DFT results

According to r2SCAN+rVV10, K2TiTe2Se (space group P-1) has a number of electrons in occupied 3p states per K atom of 6.0, a potassium 3p band centre (filled states only, valence band top at zero) of -13.46 eV, a number of electrons in occupied 3d states per Ti atom of 2.7, a titanium 3d band centre (filled states only, valence band top at zero) of -1.75 eV, a number of electrons in occupied 5s states per Te atom of 1.8 and a tellurium 5s band centre (filled states only, valence band top at zero) of -9.65 eV. According to DFT-r2SCAN, C6Ta5Zr (space group C2/m, #12) has a number of electrons in occupied 4d states per Zr atom of 2.9, a number of electrons in occupied 5d states per Ta atom of 3.7, a number of electrons in occupied 2p states per C atom of 3.4 and an E_F-referenced center of mass of the occupied C 2p partial DOS of -4.70 eV. At the DFT-r2SCAN level, AgSnSr2 (space group P4/mmm, #123) shows an interband part of Im ε(ω) at a photon energy of 0.5 eV of 41, an interband part of Im ε(ω) at a photon energy of 0.75 eV of 23, an interband part of Im ε(ω) at a photon energy of 1 eV of 17, an interband part of Im ε(ω) at a photon energy of 1.25 eV of 14, an interband part of Im ε(ω) at a photon energy of 1.5 eV of 11 and an interband part of Im ε(ω) at a photon energy of 2 eV of 13. According to r2SCAN+rVV10, SbSe2 (space group C2/m, #12) has a modulus of rigidity of 13.6 GPa, a Young's modulus (Y) of 35.2 GPa, a Poisson's coefficient ν of 0.30, a ρ_calc of 5.64 g/cm^3, a bulk modulus of 23.9 GPa and an A^U of 3.5. At the r2SCAN+rVV10 level, Cs3PaS6Sn2 (space group C2/m, #12) shows a principal component of the electric field gradient at the protactinium site of 19.8 ×10²¹ V/m², an asymmetry parameter η of the Pa EFG tensor of 0.12, a principal component of the electric field gradient at the tin site of -0.96 ×10²¹ V/m² and an asymmetry parameter η of the Sn EFG tensor of 0.67. According to r2SCAN+rVV10, FrCdCmSe3 (space group Cmcm, #63) has a number of electrons in occupied 4d states per Cd atom of 10, a cadmium 4d band centre (filled states only, valence band top at zero) of -8.04 eV, a number of electrons in occupied 6d states per curium atom of 1.9, a number of electrons in occupied 5f states per curium atom of 7.2, a centre of the filled Cm 5f band with respect to the valence band maximum of -2.48 eV and a number of electrons in occupied 4p states per Se atom of 4.9. At the DFT-r2SCAN level, Au4HfZn3 (space group P4/mmm, #123) shows a number of electrons in occupied 5d states per Hf atom of 3.4, an E_F-referenced center of mass of the occupied Hf 5d partial DOS of -3.16 eV, a number of electrons in occupied 5d states per Au atom of 9.7, an E_F-referenced center of mass of the occupied Au 5d partial DOS of -5.22 eV, a number of electrons in occupied 3d states per Zn atom of 10 and an E_F-referenced center of mass of the occupied Zn 3d partial DOS of -7.80 eV. According to r2SCAN+rVV10, Bi8I3Pt5 (space group C2/m, #12) has a resistivity × MFP, worst axis of 143 ×10⁻¹⁶ Ω m². According to DFT-r2SCAN, Mg5Pd2Zn (space group Pbam) has an interband part of Im ε(ω) at a photon energy of 3 eV of 7.4 and an interband part of Im ε(ω) at a photon energy of 5 eV of 3.1. According to r2SCAN+rVV10, As3Sb2TeY6 (space group C2/m, #12) has a ħω_p (intraband, unscreened) of 3.15 eV, a lowest of the three principal unscreened plasma energies of 3.01 eV, a lowest plasmon energy ħω_pl of 0.84 eV, an optical transparency window width ΔE above the plasmon of 0.18 eV, an opaque-surface solar absorptance α_sol of 63 % and a visible transmittance T_vis at a film thickness of 10 nm of 40 %. At the DFT-r2SCAN level, CuIrY2 (space group P4/mmm, #123) shows a σ_abs/V for a small spherical nanoparticle in water at λ = 400–700 nm of 22 μm²/μm³ and a σ_abs/V for a small spherical nanoparticle in water at λ = 700–1350 nm of 7.7 μm²/μm³. According to DFT-r2SCAN, CrGaPt6 (space group P4/mmm, #123) has a ρ_calc of 18 g/cm^3. At the DFT-r2SCAN level, Ge6Ru7Sc4 (space group Im-3m, #229) shows a 450 nm reflectance of 51 %, a 550 nm reflectance of 53 %, a 633 nm reflectance of 52 % and a 650 nm reflectance of 53 %. At the DFT-HSE06 level, KMn2O4 (space group P-1, #2) shows a magnitude of the largest Mn magnetic moment within atomic spheres of 3.30 Bohr magnetons. According to DFT-r2SCAN, Ga2La2Pd (space group C2/m, #12) has a ΔE_f of -0.78 eV per atom. According to r2SCAN+rVV10, C16H12ClFN2 (space group P-1) has a principal component of the electric field gradient at the chlorine site of 33.6 ×10²¹ V/m², an asymmetry parameter η of the Cl EFG tensor of 0.21, a magnitude of the Cl quadrupole coupling constant of 66.3 MHz, a highest-frequency Cl NQR line of 33.4 MHz, a principal component of the electric field gradient at the fluorine site of 27.4 ×10²¹ V/m² and an asymmetry parameter η of the F EFG tensor of 0.12. At the r2SCAN+rVV10 level, Br8In2NaRb (space group I-4m2, #119) shows an energy above hull (E_hull) of 84 meV per atom, a cohesive energy per atom of 2.83 eV per atom and a ρ_calc of 3.48 g/cm^3. At the r2SCAN+rVV10 level, BaCuSb3 (space group Cmcm, #63) shows a Cu–Sb nearest-neighbor distance of 2.63 angstrom and a Ba–Sb nearest-neighbor distance of 3.52 angstrom. At the r2SCAN+U level, Tutton salt Cs2Fe(SO4)2·6H2O shows a number of electrons in occupied 5p states per Cs atom of 6.0, a cesium 5p band centre (filled states only, valence band top at zero) of -7.63 eV, a number of electrons in occupied 3d states per Fe atom of 6.2, an iron 3d band centre (filled states only, valence band top at zero) of -3.11 eV, a number of electrons in occupied 1s states per H atom of 0.4 and a hydrogen 1s band centre (filled states only, valence band top at zero) of -8.83 eV. At the DFT-HSE06 level, NaZn2(HPO4)(PO4) (space group P-1) shows a calculated band gap of 6.06 eV. According to DFT-r2SCAN, Ge4Ir4LaSr (space group P4/mmm, #123) has an interband part of Im ε(ω) at a photon energy of 3 eV of 14 and an interband part of Im ε(ω) at a photon energy of 5 eV of 8.9. At the DFT-r2SCAN level, MoRh5V6 (space group P2/m, #10) shows a vanadium 3d density of states at the Fermi energy per eV per vanadium atom of 0.94, a molybdenum 4d density of states at the Fermi energy per eV per molybdenum atom of 0.36 and a rhodium 4d density of states at the Fermi energy per eV per rhodium atom of 0.41. According to DFT-HSE06, CaCrLaO6Ti (space group Pc, #7) has a calculated band gap of 3.61 eV. At the r2SCAN+rVV10 level, AuGdSrTe3 (space group Cmcm, #63) shows a DOS effective mass m_d* of the conduction band of 1.2 m₀, an effective density of states for electrons at T = 300 K of 3.1e+19 per cm³, a splitting between the lowest CB and the next like-spin CB of 0.30 eV, a m_h of 0.42 m₀, a DOS effective mass m*_DOS (holes) of 0.55 m₀ and a valence band effective density of states N_v at 300 K of 1e+19 per cm³.